Simulation summary

Al2 Co1 Fe1 (Fm$\bar{3}$m), at 10 GPa by PBEsol -> density of electronic states g(E) within roughly 0.2 eV on either side of the Fermi level 0.861 states/eV per atom, average band velocity magnitude at E$_F$ 3.040 10⁵ m/s, shear modulus (VRH average) 146.1 GPa, Hill Young's modulus E$_H$ 363.5 GPa, elastic stiffness c11 385.6 GPa, elastic stiffness c12 161.9 GPa
Cu1 Ga2 Rh4 Y1 (P4/mmm) by r2SCAN+SOC -> density of electronic states g(E) within roughly 0.2 eV on either side of the Fermi level 0.442 states/eV per atom